DFT results

Task: estimate the r2SCAN+rVV10 result for dicobalt hexacarbonyl tert-butylacetylene adsorbed on fluorinated rutile SnO2(110), with 4.7 terminal F and 4.7 bridging F per nm² (0.78 intact molecules per nm²) (remark: the gap nearly closes, so it's sensitive to the cell and method).
Answer: shortest nonbonded distance from adsorbate H to surface Sn 3.08 Å, largest change in Co-C bond length on adsorption 0.189 Å, largest change in Co-Co bond length on adsorption -0.082 Å and largest change in C-C bond length on adsorption -0.027 Å